DFT results

[DFT-PBE] TaSiC2 in R3m (remark: doubtful: it includes the strain energy of another functional's geometry): formation energy = 0.05 eV/atom
[DFT (LDA)] TaVMo2O11 (tantalum vanadium molybdenum oxide) in R3m: formation energy = -2.50 eV/atom
[RPBE+D3] Cd2Zn2SiGeS8 in C2/m: formation energy = -0.51 eV/atom
[DFT-PBE] Nb-Cu compound NbCu in P6_3/mmc (remark: doubtful: it includes the strain energy of another functional's geometry): formation energy = 0.60 eV/atom
[DFT-PBE] Li4Sr3PbN4 in I-42m: formation energy = -0.34 eV/atom
[DFT-PBE] FeSi-type RuGe: formation energy = -0.27 eV/atom
[DFT-PBEsol] ordered Sn0.75Si0.25O2 in P2: formation energy = -1.92 eV/atom
[MACE-MPA-0 (machine-learned potential)] Sr3Ta2NbO9 (strontium tantalum niobium oxide) in P-3m1: formation energy = -2.99 eV/atom